{"formula": "hexagonal Ru3Nb3GeSi2", "sg": "P-62m", "xc": "PBEsol", "bulk elastic modulus [GPa]": 243}